Computed values

ScInO₃ in Pna2₁ was studied in GGA-PBEsol, where its formation enthalpy equals -2.57 eV atom⁻¹. Ca₃STe₂ in P3̄m1 (on the lattice of Sr3STe2) was studied in HSE, where its calculated band gap Eg equals 2.65 eV. NbCoNiAl in F4̄3m (at 6 GPa) was studied in PBEsol+SOC, where its magnetic moment equals 0.18 μ_B/atom. ordered InSe₀.₅S₀.₅ in R3m was studied in r²SCAN, where its mean atomic volume equals 24.9 Å^3/atom. Within vdW-DF-cx, NaCl-type molybdenum mononitride is found to have a mean density of states in a window of roughly ±0.4 eV centred on EF of 0.827 states/eV per atom and a highest phonon frequency at q = 0 for the cell used in the calculation of 409.7 cm^-1. Within HSE, NaAgGa₂S₄ in I4̄ (remark: doubtful: two programs disagree under PBEsol) is found to have a c-axis lattice parameter of 10.06 Å. half-Heusler ScPtSb in F-43m (-3% biaxial strain in the (110) plane) was studied in TPSSh, where its calculated min. direct gap equals 1.310 eV. Li₂MgGeTe₄ in I4̄ was studied in PET-MAD-S 1.6 (machine-learned potential), where its lowest ω_opt(Γ) (< 0 if imaginary) equals 41.08 cm^-1.